Calculated properties

* As2TeS [Imm2]: HSE06 calculated band-gap energy 0.00 eV
* trigonal PtHfS4 [P-3m1, No. 164]: r2SCAN+rVV10 calculated band-gap energy 0.94 eV
* monoclinic Ac2Ge2O7 [P21/c, No. 14]: HSE06 calculated band-gap energy 5.46 eV
* Ga3AlN4 [Pmn21]: an optimally tuned hybrid with spin-orbit coupling calculated band-gap energy 4.24 eV [measured: Al0.25Ga0.75N (alloy): optical gap = 4.2 eV (film, nanostructure, 10 K, approximate absorption edge, waveguide layer in GaN quantum dot heterostructure, photoluminescence excitation)]